DFT results

The V_O defect in wurtzite ZnO (P6_3mc) (charge +1, spin 1/2, about C3v symmetry, nucleus: Zn with 3 O at 1.92 Å, 3.41 Å from the atom with the most spin) was studied in PBEsol on HSE06 geometries (remark: this charge is never the stable one; the isotropic part lacks core polarization), where its a_iso(⁶⁷Zn) equals 37.9 MHz and its axial component (A∥ − A_iso)/2 of the ⁶⁷Zn hyperfine tensor equals 4.00 MHz.